Calculated properties

a single Cu atom adsorbed on a suspended 2H-WSe2 monolayer was studied in HSE06 (remark: such sites, shapes and spins missed their lab check), where its vertical height of Cu above the outermost atomic layer of the monolayer, charge state 0 equals 1.56 Å, its Cu Bader charge, charge state 0 equals 0.23 e, its total spin magnetization for charge state -1 equals 0.0 Bohr magnetons, its separation between the Cu atom and its closest neighbour, Se, for q = -1 equals 2.61 Å, its vertical height of Cu above the outermost atomic layer of the monolayer, charge state -1 equals 1.86 Å and its Cu Bader charge, charge state -1 equals 0.01 e.